Computed values

Hf2Pd (I4/mmm), on the lattice of Hf2Cu / r2SCAN / average nearest-neighbour interatomic distance: 2.847 Å / average distance from the Pd site to its 12 nearest neighbors: 2.950 Å
PtCo2O4 (Imma, No. 74) / PET-OMat-S (machine-learned potential) (remark: not the ground state) / K0: 130 GPa
In3Ca2As3 (P4mm, No. 99), -0.5% uniaxial strain along [110] / PBEsol / mean ε_trans: 0.158 %
TlGaTe2, sheet, +1.5% uniaxial strain in its plane, at right angles to a shortest lattice vector, other dimensions held / HSE06@PBE (remark: doubtful) / conduction band minimum below the vacuum level: 3.87 eV
Pt4S3Se5 (P3m1), P3m1 order with 25% unlike pairs / SCAN (remark: doubtful: it includes the strain energy of another functional's geometry) / formation enthalpy: -0.51 eV per atom
Rb3BrI2 (P4/mmm, No. 123) / PET-OMAD-S (machine-learned potential) / mean atomic volume: 38.7 Å³ per atom
WNbTe4, ultrathin sheet, +1.5% uniaxial strain in its plane, at right angles to a shortest lattice vector / PBE / E_vac − EF: 4.92 eV
FeBC (P63mc) / LAK / net magnetic moment μ: 1.00 Bohr magnetons per atom